First-principles data

Q: What does r2SCAN+U give for ZnMnSn2O6 (R3)?
A: The electron effective mass in the ab plane is 0.25 m₀ and the electron effective mass me* along the c direction is 0.27 m₀.